amorphous InGaZnO4, Zn atom (neighbours O at 1.95, 1.95, 1.98 and 2.00 Å; nearest metal Zn at 2.93 Å; 4.25 Å from the defect) at an O vacancy (charge +1; the missing O was bonded to 2 Ga and 2 Zn; nearest metals Ga at 1.6 Å, Zn at 1.9 Å, Zn at 2.4 Å, Ga at 2.4 Å and Zn at 3.5 Å) by HSE06 on r2SCAN geometries (remark: a learned potential made the glass; this form is never the stable one in HSE06) -> l = 0 component of the spin population in the atom's PAW augmentation sphere 0.002 electrons, atomic p spin population (PAW sphere) 0.004 electrons, n_d↑ − n_d↓ in the atom's PAW sphere 0.002 electrons